Q: What does r2SCAN+rVV10 give for an isolated Mo adatom on Cu(111) with 25% Sn in the top layer (remark: not checked against measurements; functionals disagree on its spin; the added element's arrangement is assumed)?
A: The hopping diffusion barrier in the easiest direction is 0.318 eV.

Task: estimate the DFT-PBEsol result for Ru/Ru(1 ML)/Ta(110) with the overlayer pseudomorphic, single adatom (remark: not checked against measurements; the adatom is partly embedded, or the surface buckles under it; the clean slab's structure differs between functionals; the added element's arrangement is assumed).
Answer: hopping diffusion barrier in the easiest direction 0.486 eV

Task: estimate the r2SCAN+rVV10 result for a single Cu adatom on 1 ML pseudomorphic Pd/Ru(0001) (remark: not checked against measurements; the added element's arrangement is assumed).
Answer: hopping diffusion barrier in the easiest direction 0.099 eV

Q: What does r2SCAN+rVV10 give for a single Sb adatom on bare θ-TaN(0001), ending in Ta (remark: this method missed its lab check on barriers; the slab's magnetism may be an artefact)?
A: The hopping diffusion barrier in the easiest direction is 0.470 eV.

Task: estimate the DFT-PBEsol result for Ta_1 on Ir(111) (remark: the same calculation in r2SCAN+rVV10 missed its lab check on barriers).
Answer: hopping diffusion barrier in the easiest direction 0.586 eV

Task: estimate the RPBE result for an isolated Cu adatom on W(110) with 25% Ga in the top layer (remark: not checked against measurements; the added element's arrangement is assumed).
Answer: hopping diffusion barrier in the easiest direction 0.520 eV and barrier for exchange with a surface atom 0.864 eV

Task: estimate the rev-vdW-DF2 result for an isolated Si adatom on clean β-Mo2N(001) (remark: the same calculation in r2SCAN+rVV10 missed its lab check on barriers).
Answer: hopping diffusion barrier in the easiest direction 1.439 eV

Q: What does r2SCAN+rVV10 give for an isolated Pd adatom on graphene (remark: this method missed its lab check on barriers)?
A: The hopping diffusion barrier in the easiest direction is 0.036 eV.